First-principles data

Within PBEsol, Sn5Si in P-62m is found to have an unscreened plasma energy in the basal plane of 10.17 eV, an orientationally averaged ρλ figure of merit of 6.665 10⁻¹⁶ Ω m², a ρ0λ within the basal plane of 6.766 10⁻¹⁶ Ω m² and a ρ × λ parallel to the c axis of 6.470 10⁻¹⁶ Ω m².

Mg3Cd3Se5Te in P3m1 (-1.6% uniaxial strain along [0001]) was studied in vdW-DF2, where its computed band-gap energy equals 0.21 eV.

HfTaSi in Ima2 (on the lattice of HfZrSi) was studied in r2SCAN, where its softest optical mode frequency at q = 0 (negative if unstable) equals 90.99 cm^-1.

Within HSE06, TaTi3C4 in Pm-3m is found to have a computed band-gap energy of 0.00 eV.

Within r2SCAN, GaAl2As2Sb in I-4m2 (+0.75% uniaxial strain along [100]) is found to have an E_strained − E_unstrained of 0.432 meV per atom and a σ_uniaxial (tensile > 0) of 0.776 GPa.

Within r2SCAN, Sn2Ge4SiC in Fmm2 (+0.8% uniaxial strain along [001]) is found to have a density of states within about 0.2 eV of the Fermi energy of 0.029 states/eV per atom, an E_strained − E_unstrained of 0.445 meV per atom and a σ_uniaxial (tensile > 0) of 0.820 GPa.

Within DSH, KInO2 in P63/mmc (+1% biaxial strain in the (11-20) plane) is found to have a computed band-gap energy of 5.06 eV.

PbSi5C6 in P-4m2 was studied in PBEsol, where its ΔEf equals 0.11 eV atom⁻¹.